1. HfNb2Si2C5 (R3m): PBEsol ΔHf 0.1 eV per atom
2. HfGa7 (Fm-3m): PBEsol ΔHf -0.2 eV per atom
3. Ir6Zn3AlGa2 (Immm): PBEsol ΔHf -0.4 eV per atom
4. Cu2In2STe3 (C2): PET-MAD-S 1.6 (machine-learned potential) ΔHf -0.4 eV per atom
5. Mg2HgZn2Se5 (R3m): HSE06 ΔHf -1.0 eV per atom
6. CdPbF6 (R-3): PBEsol+D3(BJ) (remark: doubtful: it includes the strain energy of another functional's geometry) ΔHf -1.9 eV per atom
7. Ga2Al2P3Sb (R3m): PET-OMat-S (machine-learned potential) ΔHf -0.4 eV per atom
8. MgRh5 (P-62m): r2SCAN+D3(BJ) ΔHf -0.1 eV per atom